Simulation summary

Zn<sub>2</sub>MgS<sub>3</sub> (Cmc2<sub>1</sub>, no. 36), neutral point defect v<sub>Zn</sub>, μ_Zn at the Zn-rich limit / r2SCAN+rVV10 / E<sub>f</sub>: 4.7 eV
Ca5ZnO6 (C2/m), neutral Ca vacancy, Ca-rich / r2SCAN+rVV10 / E<sub>f</sub>: 8.7 eV
Pb4Ti3TeO13 (R3m), neutral O vacancy, O-rich / r2SCAN+U / E<sub>f</sub>: 2.8 eV
BiNaSe<sub>2</sub> (R-3m, no. 166), neutral point defect v<sub>Se</sub>, μ_Se at the Se-rich limit / r2SCANh / E<sub>f</sub>: 2.4 eV
V<sub>4</sub>Ti<sub>2</sub>O<sub>9</sub> (P-3c1, no. 165), neutral point defect Va<sub>O</sub>, μ_O at the O-rich limit / DFT-r2SCAN / E<sub>f</sub>: 6.0 eV
In<sub>3</sub>AsTe<sub>3</sub> (Cm, no. 8), neutral point defect v<sub>Te</sub>, μ_Te at the Te-rich limit / r2SCAN+rVV10 / E<sub>f</sub>: 1.0 eV
CuCd2GaTe4 (I-42m), neutral Cu vacancy, Cu-rich / DFT-r2SCAN / E<sub>f</sub>: 0.4 eV
GaSiSe3 (P-31m), neutral Se vacancy, Se-rich / r2SCAN+rVV10 / E<sub>f</sub>: 2.0 eV
Hg2CdSeS2 (Cmc21), neutral Hg vacancy, Hg-rich / DFT-r2SCAN / E<sub>f</sub>: 2.4 eV
In<sub>4</sub>CdP<sub>4</sub>Se (R3m, no. 160), neutral point defect v<sub>Se</sub>, μ_Se at the Se-rich limit / r2SCAN+rVV10 / E<sub>f</sub>: 2.8 eV
CaHf4Se8 (R-3m), neutral Se vacancy, Se-rich / r2SCAN+rVV10 / E<sub>f</sub>: 4.1 eV
LaOTeSe<sub>2</sub> (P4/nmm, no. 129), neutral point defect v<sub>Te</sub>, μ_Te at the Te-rich limit / r2SCAN+rVV10 / E<sub>f</sub>: 1.2 eV
ordered Cd<sub>0.125</sub>Zn<sub>0.875</sub>O (Cm, no. 8), neutral point defect v<sub>O</sub>, μ_O at the O-rich limit / DFT-r2SCAN / E<sub>f</sub>: 3.2 eV
GaY<sub>2</sub>S (Cmcm, no. 63), neutral point defect v<sub>Y</sub>, μ_Y at the Y-rich limit / r2SCAN+rVV10 / E<sub>f</sub>: 2.4 eV
scheelite VScO<sub>4</sub>, neutral point defect Va<sub>O</sub>, μ_O at the O-rich limit / DFT-r2SCAN / E<sub>f</sub>: 3.9 eV
Cd<sub>3</sub>Cs<sub>2</sub>Te<sub>4</sub> (Ibam, no. 72), neutral point defect v<sub>Te</sub>, μ_Te at the Te-rich limit / r2SCAN+rVV10 / E<sub>f</sub>: 2.2 eV
ordered Mg<sub>0.5</sub>Cd<sub>0.25</sub>Zn<sub>0.25</sub>Se (Pmn2<sub>1</sub>, no. 31), neutral point defect v<sub>Zn</sub>, μ_Zn at the Zn-rich limit / DFT-r2SCAN / E<sub>f</sub>: 4.2 eV
CdVO3 (Pnma), neutral O vacancy, O-rich / DFT-r2SCAN / E<sub>f</sub>: 4.1 eV
BeMgTe<sub>2</sub> (I-42d, no. 122), neutral point defect v<sub>Te</sub>, μ_Te at the Te-rich limit / r2SCAN+rVV10 / E<sub>f</sub>: 4.0 eV
TcPbO<sub>3</sub> (Fd-3m, no. 227), neutral point defect v<sub>O</sub>, μ_O at the O-rich limit / DFT-r2SCAN / E<sub>f</sub>: 4.3 eV
Sn<sub>2</sub>La<sub>5</sub>O<sub>12</sub> (C2/m, no. 12), neutral point defect v<sub>O</sub>, μ_O at the O-rich limit / DFT-r2SCAN / E<sub>f</sub>: -0.2 eV
Ag<sub>5</sub>Ca<sub>2</sub> (Ibam, no. 72), neutral point defect v<sub>Ca</sub>, μ_Ca at the Ca-rich limit / DFT-r2SCAN / E<sub>f</sub>: 1.7 eV
pseudobrookite-type Ti<sub>3</sub>O<sub>5</sub>, neutral point defect v<sub>O</sub>, μ_O at the O-rich limit / DFT-r2SCAN / E<sub>f</sub>: 5.7 eV
Ga4GeSb2Se (I-42m), neutral Se vacancy, Se-rich / r2SCAN+rVV10 / E<sub>f</sub>: 3.5 eV
MoZrN<sub>2</sub> (P6<sub>3</sub>/mmc, no. 194), neutral point defect v<sub>N</sub>, μ_N at the N-rich limit / DFT-r2SCAN / E<sub>f</sub>: 1.1 eV
HfNbO₄ (C2/m), V_Nb× center, Nb-rich / DFT-r2SCAN / E<sub>f</sub>: 2.1 eV
Pd<sub>3</sub>Fe (I4/mmm, no. 139), neutral point defect v<sub>Fe</sub>, μ_Fe at the Fe-rich limit / DFT-r2SCAN / E<sub>f</sub>: 1.9 eV
GaZnAgS<sub>3</sub> (Cm, no. 8), neutral point defect v<sub>Ag</sub>, μ_Ag at the Ag-rich limit / DFT-r2SCAN / E<sub>f</sub>: 0.8 eV
Li<sub>3</sub>Mn<sub>2</sub>P<sub>4</sub>O<sub>14</sub> (P1, no. 1), neutral point defect v<sub>O</sub>, μ_O at the O-rich limit / r2SCAN+U / E<sub>f</sub>: 4.3 eV
Hf<sub>3</sub>Lu<sub>4</sub>O<sub>12</sub> (P-1, no. 2), neutral point defect v<sub>Lu</sub>, μ_Lu at the Lu-rich limit / DFT-r2SCAN / E<sub>f</sub>: 13.2 eV
Ti<sub>2</sub>PbSrO<sub>6</sub> (Amm2, no. 38), neutral point defect v<sub>O</sub>, μ_O at the O-rich limit / r2SCAN+U / E<sub>f</sub>: 5.4 eV
Sr2Ga2O5 (Pbca), neutral O vacancy, O-rich / DFT-r2SCAN / E<sub>f</sub>: 4.4 eV